Crystal; Space group; Method; Remark; CoPd₂Sb₈–CoPd₂Ge₈ mixing energy (P1̄ endmembers as reference) [meV atom⁻¹]
CoPd₂Ge₅Sb₃; P1, triclinic; PET-OMat-S (machine-learned potential); doubtful: the cell and its end members may not have kept one structure; 31.21